Simulation summary

formula & symmetry & case & theory & remark & result \\
\hline
reaction Ir(C2H4)2Cp(g) + 5/6 chd(g) → Ir(s) + 25/18 C6H6(g) + 17/6 C2H4(g) & - & chd: 1,3-cyclohexadiene & CCSD(T) with measured sublimation enthalpies & - & ΔH_298K for the reaction -0.37 eV \\
Al2O3(1-102) (α phase, clean surface) & - & ordered monolayer of the alcohol C18H38O (R-OH → RO* + H*, R = octadecyl, H* on a surface anion), 4.11 × 10¹⁴ molecules/cm², 1 per cell & BEEF-vdW on rev-vdW-DF2 geometries & this kind of calculation missed its lab check; such changes were mostly too negative & ΔWF upon coating (vacuum-level offset, band bending not included) -0.41 eV \\
anatase titanium(IV) oxide & - & point defect Mg_Ti, N↑ − N↓ equivalent to 1 μB at q = +1 and 0 μB at q = 0 & r2SCAN meta-GGA & the same atoms are lower as another defect; such energies were too low in their lab check & vertical emission energy for recombination of a conduction band electron with the defect in charge state +1 1.17 eV \\
the aqueous equilibrium [V(H2O)6]³⁺ + C5H7O2⁻ ⇌ [V(C5H7O2)(H2O)4]²⁺ + 2 H2O & - & ligand, in any protonation state: acetylacetonate & PBE0-D3(BJ)/SMD//B3LYP-D4 with 12 explicit outer waters & the same calculation in ωB97M-V/SMD missed its lab check; the method's mean absolute error on like measurements is 3.3 log units & binding constant expressed as log10 K at 25 °C 14.5 \\
t-HfO2 (101) slab in vacuum (P42/nmc, 2 cation layers) & - & 4 oxygen per 45 Å² of each face exchanged for 2 fluorine apiece, indices for lattice parameters 3.6, 3.6 and 5.2 Å & r²SCAN+rVV10 & not checked against measurements; the film left that phase as it relaxed, and what it became depends on the search & average bond length of μ3-F in the interior of the film 2.26 Å; mean Bader charge on F with 3 cation neighbors, film interior -0.79 e \\
second intermediate in the aqueous cleavage of the Si-O bond of Si(OH)2F-OH by H3PO4 with H3O⁺ & - & 3 further explicit waters, etchant at 1 mol/L, its parts already together, associative path; at this point: adduct & ωB97M-V/SMD//B3LYP-D4 & - & WBI(Si–O_leaving) 0.71; IAO-derived charge of the silicon center 1.96 e; leaving-oxygen IAO charge -0.87 e \\
reaction cyclo[C(CH3)N(CH3)SiN(CH3)]* → SiN(C(CH3)(NCH3))(CH3)* on Co(0001) & - & - & rev-vdW-DF2 & this method missed its lab check & transition-state energy relative to the adsorbed reactant 0.33 eV \\
reactant complex of the gas-phase abstraction ScCp2Cl + H → ScCp2 + HCl & - & spin doublet & r²SCAN-D4//ωB97X-D3(BJ) & not checked against measurements & 298 K enthalpy referenced to the isolated reactants -33.8 kJ mol⁻¹ \\
hydroxylated monoclinic ZrO2(-111) surface (4.5 bridging OH/nm²) & - & surface Zr atom (bonded to 6 O, and to O of the adsorbate; 1.6 Å below the adsorbate-free surface's top heavy atom; one of 2 alike) beside intact adsorbed Si(OEt)4, coverage 0.75 × 10¹⁴ cm⁻² & r²SCAN ΔSCF on r²SCAN+rVV10 geometries & its lab check passed, but had no case like this; its calibration, in a metal, may not carry over; a bond of the surface opens; less sure for a transition metal in a compound & binding energy Eb of the zirconium 3d5/2 level with respect to the vacuum level of the surface without adsorbates (calibrated to one measured line) 186.21 eV \\
S diffusion along the coincidence interface of Rh(111) with TiN(001) & - & surface cell ratio 16:11, misorientation 4.3°, ε1 = 2.4% and ε2 = -0.8% in TiN & r2SCAN meta-GGA & this method missed its lab check; an idealized interface & energy of substitutional S relative to the lowest-energy S configuration there 0.00 eV; substitutional sulfur–rhodium vacancy pair energy relative to the most stable sulfur state there 0.40 eV; S interstitial(cy) energy relative to the S ground-state configuration there 0.75 eV \\
La-Mo co-doped m-HfO2 (P21/c), 12.5 cat% La and 6.25 cat% Mo & - & zero stress, one Hf26La4Mo2O64 special quasirandom structure (SQS) & DFT-LDA & the monoclinic phase is strongly distorted & tr(ε^S)/3 (static, relative) 24.0; smallest principal value of εr^S (static) 18.1; median principal value of the static relative permittivity tensor, constant strain 26.5; maximum principal value of the clamped static dielectric tensor (constant strain) 27.5 \\
AlI3 adsorbed on the CH3CH(CH3)O-precovered Al-terminated Al3Ti(110) surface (3.6 CH3CH(CH3)O/nm²) & - & lateral cell area: 1.4 nm² & RPBE//rev-vdW-DF2 & the same calculation in rev-vdW-DF2 missed its lab check on clean surfaces; the layer rearranges into a higher form than its reference, and a lower one may exist; an adsorbed state may be short-lived; it may split as it lands & adsorption energy ΔE_ads (exothermic negative) 1.82 eV; coverage-induced change in adsorption energy from the clean surface (positive if weaker) 3.17 eV \\
inward diffusion of H at the Ru(10-11) surface & - & the most weakly bound atom of an adsorbed layer of 10.6 H atoms/nm² (7 per cell), with the others left on the surface, from its most stable site up to 2.15 Å deep to that 2.15 to 4.3 Å deep & RPBE on rescaled rev-vdW-DF2 geometries & not checked against measurements & overall classical barrier height (ZPE excluded) 0.67 eV \\
a-Al2O3 on a-InGaZnO4 & - & O atom (bonded to 1 Ga at 1.80 Å, 1 In at 2.07 Å and 1 Zn at 2.16 Å; 4.2 Å from the defect's centre; 5.0 Å into the amorphous InGaZnO4 from the interface) at C on O's site with added H (charge +7; 2.8 Å into the amorphous InGaZnO4 from the interface) in a stack & HSE06 ΔSCF & atoms' shifts narrowly missed their lab check; one small model of the interface; includes a wider rearrangement of the stack; an unsure alignment; atoms move off their sites & ΔBE(O 1s) vs. the interior mean of defect-free amorphous InGaZnO4 0.71 eV \\
amorphous Ga-Zn oxide (Ga:Zn = 5:1) & - & O atom (bonded to 3 Ga; 2.80 Å from the defect) at an O vacancy with one H 2.1 Å away (charge -1; as H on metal; the missing O was bonded to 3 Ga; the metals nearest to the vacant site are Ga at 1.5 Å, Ga at 1.7 Å, Ga at 2.5 Å, Ga at 3.5 Å and Zn at 3.5 Å) & r2SCAN meta-GGA & such values missed their lab check; a learned potential made the glass; metals trap two of the electrons & C_Q(¹⁷O) 4.15 MHz; electric-field-gradient (EFG) asymmetry η 0.88 \\
gaseous Ta(CH2Ph)Cl4 & - & name: (benzyl)tetrachlorotantalum & binary-encounter-Bethe (BEB) theory on G0W0 levels//ωB97X-D3(BJ) & not checked against measurements & electron-impact total ionization cross section (TICS) at 10 eV 0.220 Å²; electron-impact total ionization cross section (TICS) at 12 eV 1.34 Å²; electron-impact total ionization cross section (TICS) at 15 eV 5.71 Å²; electron-impact total ionization cross section (TICS) at 20 eV 14.0 Å²; electron-impact total ionization cross section (TICS) at 30 eV 25.2 Å²; electron-impact total ionization cross section (TICS) at 50 eV 33.7 Å² \\
HNMe2 adsorbed on AlN(10-10), with one NH2 on each top Al and one H on each top N & - & coverage 1.08 per nm², intact & HSE06-D3//r²SCAN+rVV10 & not checked against measurements & adsorbate binding energy Eb (more negative = stronger binding) -0.53 eV \\
an extra Cl atom in amorphous Ta50C25N25 & - & mean over cells, without zero-point energy & r2SCAN meta-GGA & not checked against measurements; a site's energy may be too low, if the glass itself settled; a most stable site has a host atom moved to another place, and a lower one may have been missed; the glass itself settled at a site, which makes this unsure; for H in metallic glasses such barriers are mostly above the measured ones; a learned potential made the glass & Ea,diff 4.55 eV \\
H-terminated Ge(111) (one H per surface Ge atom) & - & etch step (*Ge)GeH3 + HF(g) → *GeH + GeH3F(g) (HF breaking the last Ge-Ge back bond), 1.25 nm² slab model & r²SCAN+rVV10 & - & ZPE correction to the activation energy from the adsorbed state -0.08 eV; zero-point correction to the barrier measured from the separated reactants -0.03 eV; zero-point energy correction to the adsorption energy prior to reaction 0.04 eV; vibrational zero-point energy of the separated products relative to that of the separated reactants 0.01 eV \\
Si(111)–CH3 (one Si–CH3 bond on each surface Si) & - & O atom (in N2O; bonded to N, and to Si of the surface) of reacted N2O (turned into CH3N2O (with CH3 from the slab, on Si)), coverage 0.87 × 10¹⁴ cm⁻² & r²SCAN+rVV10 & other products may be lower & r(O-N) 1.44 Å; oxygen–silicon bond distance to the surface 1.72 Å; perpendicular height above the outermost heavy atom of the adsorbate-free substrate -0.3 Å \\
B-doped GaAs (F-43m, 3.4×10²⁰ cm⁻³, 1.56% of Ga sites substituted) & - & periodic dopants in the neutral charge state, lattice vectors of the r2SCAN-relaxed undoped host, spin-orbit effects omitted & r2SCAN meta-GGA & not checked against measurements & ΔE_VBM (doped minus undoped, host cores aligned) -0.001 eV; Bloch character retained by the valence band edge 99 %; boron character of the valence band edge 0.2 %; doping-induced conduction band edge shift (aligned at the host cores) -0.056 eV; Bloch character retained by the conduction band edge 94 %; B contribution to the conduction band minimum 1.9 % \\
a single Rh adatom at a B step (with a triangular microfacet) of Hf(0001) & - & - & transition-state theory on RPBE with PBEsol's prefactor & the same calculation in r2SCAN+rVV10 missed its lab check on barriers; the program warned about an electronic state & step-edge diffusion hop rate per path along the lower side of the step at 25 °C 2.1e+10 s⁻¹; step-edge diffusion hop rate per path along the lower side of the step at 100 °C 5.1e+10 s⁻¹ \\
niobium subnitride & P-31m & Sb_i migration & RPBE on r²SCAN geometries & not checked against measurements; a lower, disordered structure isn't counted & barrier to migration parallel to the (001) plane 0.81 eV; activation energy for migration in three dimensions 1.91 eV; formation energy of the highest transition state for Sb migration, referenced to bulk Sb 8.71 eV; energy of the true interstitial relative to the lowest-energy configuration, in which it occupies a host site 0.31 eV; interstitial migration energy Em along a path that never takes a substitutional site 0.51 eV \\
amorphous In-Zn oxide (In:Zn = 1:5) & - & Zn atom (with a share of the trapped electrons; neighbours O at 1.91, 1.96 and 2.37 Å; nearest metal Zn at 2.43 Å; 1.7 Å from the defect) at an O vacancy (charge 0; the missing O was bonded to 4 Zn; nearest metals Zn at 1.6 Å, Zn at 1.7 Å, Zn at 1.8 Å, Zn at 2.5 Å and In at 3.0 Å) & LAK ΔSCF on r²SCAN geometries & not checked against measurements; a learned potential made the glass; it may ionize in a larger cell & Zn 2p chemical shift in binding energy, referenced to the average of all Zn sites in the defect-free film 0.08 eV \\